DFT results

SrPbZr2O6 (#25), at 2.5 gigapascals / HSE06@PBE / calculated energy band gap: 4.77 eV
Li4H3O3I (#11) / HSE06@PBE / calculated energy band gap: 5.45 eV